crystal	symmetry	system	functional	remark	result
rhombohedral Ge₃Si₆C	R3m	-	DFT (r2SCAN)	-	electronic DOS in a window of about ±0.2 eV centered on the Fermi energy 0.048 states/eV per atom
Mg3Sc4Rh	P4/mmm	-	DFT (r2SCAN)	doubtful	spin polarisation of the electronic states near the Fermi level 5.66 %
In4P3Bi	P-43m	-	PET-OMat-S+D3(BJ) (machine-learned potential)	-	formation enthalpy -0.05 eV atom⁻¹
tetragonal Na₂GeMoN₄	I4̄	-	DFT (r2SCAN)	-	electron effective mass 0.68 mₑ
monoclinic BaSrCa₂S₈	P2	-	r²SCAN+rVV10	-	formation enthalpy -1.65 eV atom⁻¹
monoclinic MgZnCd₂Te₄	Cm	-	rSCAN	doubtful: it includes the strain energy of another functional's geometry	formation enthalpy -0.67 eV atom⁻¹
monoclinic Na₂PbGeTeSe₃	Cm	-	DFT (r2SCAN)	-	⟨d_NN⟩ for Se 2.361 Å; ⟨d_NN⟩ for Te 2.633 Å
Ir5Pt	Cmmm	-	hybrid DFT (HSE06)	-	formation enthalpy 0.05 eV atom⁻¹
trigonal Cd₃HgSTe₃	P3m1	-	PET-OMat-S+D3(BJ) (machine-learned potential)	without LO-TO splitting	highest-frequency Γ mode without LO–TO splitting 262 cm-1
tetragonal CuPt₄	I4/m	+0.8% biaxial strain in the (001) plane	DFT (PBEsol)	-	electronic DOS in a window of about ±0.2 eV centered on the Fermi energy 1.249 states/eV per atom; total energy per atom referenced to zero strain 1.101 meV per atom; average in-plane stress (tensile positive) 1.461 GPa
tetragonal AgAlSnTe₄	I4̄	-	PET-OMat-S+D3(BJ) (machine-learned potential)	-	formation enthalpy -0.21 eV atom⁻¹
trigonal Sn₃Pt₂S₈Se₂	P3m1	-1.5% uniaxial strain along [11-20]	optB86b-vdW	-	total energy per atom referenced to zero strain 1.932 meV per atom; axial stress under uniaxial loading (tensile positive) -1.879 GPa